Computed values

RPBE//r²SCAN+rVV10 gives the etch step *WO2 + *F → WO2F(g) (the W is an adatom, and takes F from the terrace) on W(110) with 0.9 F/nm² on the terrace (1.13 nm² surface cell) (remark: not checked against measurements; the open-shell product is less sure) an energy of reaction with the products at infinite separation of 3.64 eV and an energy of the desorbed gaseous product relative to its adsorbed state of 3.85 eV. HSE gives cubic Ag-Au-Cd compound AgAuCd2 (Fm-3m, #225) (r2SCAN lattice parameters and atomic positions) (remark: the lattice has imaginary phonons at 295 K in one or more functionals) a ρ₀ × λ, isotropic constant electron mean free path of 9.59 ×10⁻¹⁶ Ω m².